optB88-vdW gives Ti2VSi2Ge(0 1 0) (space group Cmmm) (d_slab = 8.6 Å) (remark: doubtful: it includes the strain energy of another functional's geometry) a surface energy of 1.25 J/m2.

GGA-PBEsol gives SrMg2Au(1 1 0) (space group Cmcm) (d_slab = 16.4 Å) a surface energy of 0.85 J/m2.

vdW-DF3-opt2 predicts that V3SiC(0 0 1) (space group Pnma) (d_slab = 5.6 Å) (remark: doubtful: it includes the strain energy of another functional's geometry) has a surface energy of 3.05 J/m2.

Stillinger-Weber (force field) predicts that the (1 0 0) face of cadmium(II) selenide (CdSe) (space group P42/mnm) (d_slab = 11.1 Å) has a surface energy of 0.49 J/m2.

PET-OMat-S (machine-learned potential) gives ordered Mg0.8Zn0.2In(0 0 1) (space group P-1) (d_slab = 13.5 Å) a surface energy of 0.50 J/m2.

SevenNet-0 (machine-learned potential) gives BaSrSbI(11-20) (space group R3m) (d_slab = 4.9 Å) a surface energy of 0.36 J/m2.

TM gives PdAuIn2(1 1 0) (space group Fm-3m) (d_slab = 7.0 Å) (remark: doubtful: it includes the strain energy of another functional's geometry) a surface energy of 0.92 J/m2.

r²SCAN predicts that Sc2Cu2Sn(1 0 1) (space group P4/mbm) (d_slab = 4.7 Å) has a surface energy of 1.51 J/m2.